KNa3Cu2As2 (Pm) by r²SCAN -> electron mass (along b) 0.15 m_e, electron mass (at 2° from the normal to the ab plane) 0.37 m_e, electron mass (at 2° from a) 0.71 m_e
CsRbCuF6 (C2) by r²SCAN -> electron mass (at 21° from c) 19 m_e, electron mass (along b) 26 m_e, electron mass (at 19° from [101]) 38 m_e